First-principles data

Task: estimate the harmonic transition-state theory on rev-vdW-DF2 result for the reaction SiH3SiH2SiH2* → SiH2SiH2* + SiH3* on Co/Si-terminated CoSi(100) (remark: this method missed its lab check on barriers; an adsorbate has partly split).
Answer: log10 of the forward rate constant in s⁻¹ (200 °C) 8.5, log10 of the forward rate constant in s⁻¹ (300 °C) 9.3 and log10 of the forward rate constant in s⁻¹ (400 °C) 9.8

Task: estimate the optB88-vdW//rev-vdW-DF2 result for the elementary step CHC* + * → C2* + H* on NbSi₂(101̄2) with Si termination (remark: the same calculation in rev-vdW-DF2 missed its lab check).
Answer: activation barrier from the adsorbed reactant 1.67 eV

Task: estimate the rev-vdW-DF2 result for C54 TiSi2 in Fddd.
Answer: shortest Si-Si distance 2.533 Å, shortest Si-Ti distance 2.552 Å and shortest Ti-Ti distance 3.205 Å

Task: estimate the r²SCAN result for an O atom (neighbours Zn at 1.99 Å (which has 4 O), Zn at 2.01 Å (4 O), Zn at 2.03 Å (3 O), Zn at 2.04 Å (4 O); 3.33 Å from the defect) at an O vacancy holding two H (charge 0; as two H on metals; the missing O was bonded to 2 In and 2 Zn; nearest metals Zn at 1.9 Å, Zn at 2.3 Å, In at 2.4 Å, In at 2.6 Å and Zn at 2.7 Å) in amorphous indium zinc oxide with an atomic In:Zn ratio of 1:3 (remark: such values missed their lab check; a learned potential made the glass; includes a lasting rearrangement of the glass).
Answer: quadrupole coupling C_Q of ¹⁷O 4.02 MHz and field-gradient asymmetry η 0.55

Q: What does CCSD(T)//ωB97X-D3(BJ) give for the gas-phase dissociative electron attachment e⁻ + GeCp(OH) → Ge(OH) + Cp⁻ (remark: not checked against measurements)?
A: The thermochemical threshold energy at 0 K is 1.03 eV.

Q: What does PBEsol + Boltzmann transport with a constant relaxation time give for h-Al₂Ti (r²SCAN geometry, a < c < b setting) (remark: the same calculation in r2SCAN missed its lab check on Hall coefficients for a constant mean free path)?
A: The ordinary weak-field Hall coefficient at 295 K (negative if electron-like) (field along a) is -6.80 ×10⁻¹⁰ m³/C, the ordinary weak-field Hall coefficient at 295 K (negative if electron-like) (field along b) is -3.14 ×10⁻¹⁰ m³/C, the ordinary weak-field Hall coefficient at 295 K (negative if electron-like) (field along c) is 0.357 ×10⁻¹⁰ m³/C and the ordinary weak-field Hall coefficient at 295 K (negative if electron-like) (averaged over directions) is -3.19 ×10⁻¹⁰ m³/C.

Task: estimate the transition-state theory on RPBE//r2SCAN+rVV10 result for the reaction NH3(g) → NH2* + H* (dissociative adsorption; NH2 goes to the Si atom and H to the Ge atom) at neighbouring atoms of two dimers in one row (bare Si and bare Ge) on clean Si(001)-2×1 (2.36 nm² cell) (remark: r2SCAN+rVV10 missed its lab check on barriers; a state with two lone dangling bonds may have a lower, spin-polarized form).
Answer: log10 of the rate of crossing the barrier in s⁻¹ (from the gas at 1 Torr, per free site, 600 °C) 1.7, log10 of the rate of crossing the barrier in s⁻¹ (from the gas at 1 Torr, per free site, 800 °C) 1.8 and log10 of the rate of crossing the barrier in s⁻¹ (from the gas at 1 Torr, per free site, 1000 °C) 1.9

Task: estimate the r²SCAN result for the Σ9 (110) twist grain boundary in bcc Nb (remark: this method missed its lab check).
Answer: grain boundary energy 0.555 J/m² and excess volume per area 0.11 Å

Q: What does DD-PBE0 give for interstitial H in amorphous In-Zn oxide (In:Zn = 1:5) (150-atom sample no. 1, Fermi level at the conduction band minimum, against ½H2) (remark: a learned potential made the glass; the activation energy is too high, to judge by measurements)?
A: The lowest formation energy plus long-range migration barrier (charge +1) is 0.45 eV.

Task: estimate the RPBE//r2SCAN+rVV10 result for the reaction HfH2* + F* + SiH4(g) → HfH3* + SiH3F(g) at a top Hf atom (originally bonded to 5 F and 1 O) on amorphous HfO₂ surface with an F coverage of 6.7 nm⁻² (lateral cell area of 1.19 nm²) (remark: not checked against measurements; one patch of a glass that a learned potential made; the surface is metastable, as it has a lower form).
Answer: reaction energy of the ligand's uptake 0.79 eV

Q: What does HSE06 give for the O-site F dopant in a-InGaZnO₄ (parent site O, CN = 3: Ga (1.83 Å), Zn (1.93 Å), Zn (1.96 Å)) (remark: a learned potential made the glass; not checked against measurements; one site in one model)?
A: The reaction energy of filling the O vacancy (negative if favourable) (from ½F2, charge 0 when empty and +1 when filled, Fermi level at the conduction band minimum) is -4.27 eV and the reaction energy of filling the O vacancy (negative if favourable) (from ½F2, charge +2 when empty and +1 when filled, Fermi level at the conduction band minimum) is -3.66 eV.

Task: estimate the PW6B95-D3(BJ)//ωB97X-D3(BJ) result for the post-abstraction complex for NbCl₅ + CH₃ → NbCl₄ + CH₃Cl (gas phase) (multiplicity = 2) (remark: not checked against measurements).
Answer: enthalpy at 298 K relative to the separated reactants -103.0 kJ/mol

Q: What does CCSD(T)//ωB97X-D3(BJ) give for the gas-phase ion-pair formation e⁻ + Sr(O2CH) → Sr⁺ + O2CH⁻ + e⁻ (remark: not checked against measurements)?
A: The thermochemical threshold energy at 0 K is 6.90 eV.

Q: What does TASK give for O-deficient site (V_O) with 2 F added, close to the a-Al₂O₃/a-InGaZnO₄ interface (z = 0.7 Å into amorphous InGaZnO₄, with z = 0 at interface 2) (remark: one site in one model; shallow levels aren't counted)?
A: The stable charge with the Fermi level at the VBM of amorphous InGaZnO4 is 2 e and the stable charge with the Fermi level at the CBM of amorphous InGaZnO4 is 0.00 e.

Q: What does CCSD(T)//ωB97X-D3(BJ) give for the gas-phase oxidative addition Ru(CO)3 + H2O → RuH(OH)(CO)3 (remark: the same calculation in ωB97M-V missed its lab check on activation energies; its basis overbinds saddles with such heavy atoms, so the barrier is probably too low)?
A: The activation enthalpy at 298 K (from separated reactants, singlet path) is -13.0 kJ/mol.

Q: What does ωB97X-D3(BJ) give for gaseous AlFBr2⁻ (doublet, anion of: dibromofluoroaluminium)?
A: The Hirshfeld charge on the Al atom is 0.12 e, the Hirshfeld charge on the F atom is -0.37 e, the Hirshfeld charge on each Br atom is -0.37 e, the Hirshfeld spin population on the Al atom is 0.76, the Hirshfeld spin population on the F atom is 0.04 and the Hirshfeld spin population on each Br atom is 0.10.

Q: What does transition-state theory on rev-vdW-DF2//r2SCAN+rVV10 give for the reaction CHO2* + H2O → HCOOH + OH* at a full inhibitor layer of HCOOH (bound by HCOOH + NH2* → CHO2* + NH3; 4.3 per nm²) on amorphous Si3N4 with 4.3 NH2 and 4.3 NH per nm² (1.16 nm² cell, gas at 10 Pa) (remark: r2SCAN+rVV10 missed its lab check on layers' densities and losses; its edge-sharing tetrahedra may be unusually reactive; one patch of a glass that a learned potential made; the loss may only thin the layer; the slab has a lower form)?
A: The log10 of the net rate per site in s⁻¹, ignoring competing reactions (150 °C) is -3.3, the log10 of the net rate per site in s⁻¹, ignoring competing reactions (250 °C) is -2.7, the log10 of the net rate per site in s⁻¹, ignoring competing reactions (350 °C) is -2.3 and the log10 of the net rate per site in s⁻¹, ignoring competing reactions (450 °C) is -1.9.

Task: estimate the optB88-vdW//rev-vdW-DF2 result for Rh(211) with adsorbed cyclo-CCHCH(O)CHCHCH (remark: the same calculation in rev-vdW-DF2 missed its lab check).
Answer: formation energy (against H2O(g), CH4(g) and H2(g)) 6.04 eV

Task: estimate the r2SCAN on r2SCAN+rVV10 geometries result for an N atom (in C6H18N3Ti; bonded to 2 C and Ti; one of 2 alike) of the adsorbed product of the step Ti(NMe2)4 → Ti(NMe2)3* + NMe2* on Ru(0001)-(2×2) with 0.25 ML of O in hcp sites (areal coverage of 0.99 per square nanometer) (remark: the product may have lower forms).
Answer: Bader charge of N (ground state) -1.24 e and range of the initial-state N 1s shifts over the like atoms (highest less lowest) 0.21 eV

Task: estimate the r²SCAN result for an O atom (bonded to 1 In and 2 Ga; 3.74 Å from the defect) at an O vacancy (charge +2; the missing O was bonded to 1 In and 2 Ga; nearest metals Ga at 2.0 Å, In at 2.4 Å, Ga at 2.6 Å, Zn at 2.6 Å and In at 3.2 Å) in In-Ga-Zn oxide (amorphous, 1:2:1 metal atomic ratio) (remark: not checked against measurements; a learned potential made the glass; includes a lasting rearrangement of the glass; without the cell's charged background, about 0.2 eV higher per unit of positive charge; with the core hole its sign may differ).
Answer: initial-state O 1s binding-energy shift (relative to its element's mean in the defect-free film) 0.40 eV and initial-state O 1s binding-energy shift (relative to the same atom without the defect) -0.17 eV

Q: What does PBEsol give for wurtzite Al0.67Sc0.33N with Ca on 8.33% of the cation sites and O on 8.33% of the anion sites (stress-free, one quasi-random Al28Sc16Ca4N44O4 cell, lowest unconstrained path found for polarization reversal in 48 formula units) (remark: not checked against measurements)?
A: The switching barrier is 52.0 meV per formula unit.

Q: What does r2SCAN+rVV10 give for the reaction [C6H5N3]* + Mo(CO)6 → [C6H5N3]Mo(CO)5* + CO at a full inhibitor layer of benzotriazole (bound by benzotriazole → C6H5N3*; 2.0 per nm²) on bare W(110) surface (lateral cell area: 1.48 nm²)?
A: The Bader charge of the reacting N atom at the transition state is -0.72 e, the Bader charge of the reacting Mo atom at the transition state is 1.45 e and the Bader charge of the reacting C atom at the transition state is 1.07 e.

Task: estimate the r²SCAN result for Sb at the N position in 2H-aluminum nitride (charge-state-specific ground-state geometry) (remark: not checked against measurements).
Answer: transition level above valence band (+2/+1) 0.93 eV, pressure coefficient of the transition level's height above the valence band (+2/+1) 6 meV/GPa and pressure coefficient of the transition level's depth below the conduction band (+2/+1) 36 meV/GPa

Q: What does r²SCAN give for Sb at the Zn position in zincite (zinc oxide) (charge state +3)?
A: The Bader charge of O (mean over 3 atoms 1.9 Å from the defect's centre) is -1.25 e, the Bader charge of O (one atom 2.0 Å from the defect's centre) is -1.25 e, the Bader charge of O (one atom 2.1 Å from the defect's centre) is -1.28 e, the Bader charge of Zn (mean over 3 atoms 3.1 Å from the defect's centre) is 1.28 e, the Bader charge of Zn (mean over 6 atoms 3.4 Å from the defect's centre) is 1.28 e and the Bader charge of Zn (one atom 3.5 Å from the defect's centre) is 1.29 e.